Compound; Space group; System; Functional; Remark; Result
(100)-oriented CoNiSi4 surface; Pmmn, #59; film thickness 7.5 Å; LDA; -; D(E) averaged from about 0.2 eV below to about 0.2 eV above EF 0.408 states/eV per atom
Zn2Al3; -; (010) film, about 14 Å thick ({110} on the underlying cubic axes), with Ga for the outermost Al; PBEsol; doubtful; D(E) averaged from about 0.2 eV below to about 0.2 eV above EF 0.391 states/eV per atom
Ru; -; thin (10-10)-oriented layer, t ≈ 9 Å, outermost Ru atoms replaced with Pt; PBE; -; D(E) averaged from about 0.2 eV below to about 0.2 eV above EF 1.362 states/eV per atom
MoGe2; -; thin (001)-oriented layer, t ≈ 12 Å, outermost Ge atoms replaced with Si; r2SCAN; -; D(E) averaged from about 0.2 eV below to about 0.2 eV above EF 0.414 states/eV per atom
(10-10)-oriented PtSb2 surface; P-3m1, #164; film thickness 10.4 Å; optB88-vdW; -; D(E) averaged from about 0.2 eV below to about 0.2 eV above EF 0.452 states/eV per atom
ZrNbCN; R3m, #160; -; r2SCAN; -; "D(E) averaged from about 0.2 eV below to about 0.2 eV above EF 0.315 states/eV per atom; avg. Fermi velocity vF 6.949 10⁵ m/s"
(001)-oriented B1 GdN surface; -; film thickness 14.8 Å; PBEsol; -; "D(E) averaged from about 0.2 eV below to about 0.2 eV above EF 0.027 states/eV per atom; spin polarization near the Fermi level 65.69 %; highest spin magnetic moment among all atomic sites 6.811 μB"
(100)-oriented PtPdSi surface; I-4m2, #119; film thickness 8.2 Å; PW91; -; D(E) averaged from about 0.2 eV below to about 0.2 eV above EF 0.420 states/eV per atom
CdSnSb2; R3m, #160; -; PBE; -; "D(E) averaged from about 0.2 eV below to about 0.2 eV above EF 0.239 states/eV per atom; avg. Fermi velocity vF 4.323 10⁵ m/s"
RhCuAl2; P4/mmm, #123; -; PBE; -; "D(E) averaged from about 0.2 eV below to about 0.2 eV above EF 0.297 states/eV per atom; avg. Fermi velocity vF 7.125 10⁵ m/s"
(010)-oriented FeCoAs2 surface; Pmn2_1, #31; film thickness 15.6 Å; PW91; doubtful; D(E) averaged from about 0.2 eV below to about 0.2 eV above EF 0.758 states/eV per atom
Cu2ZnPbS4; I-4; (100) surface, 13.9 Å film; PBE; -; D(E) averaged from about 0.2 eV below to about 0.2 eV above EF 0.684 states/eV per atom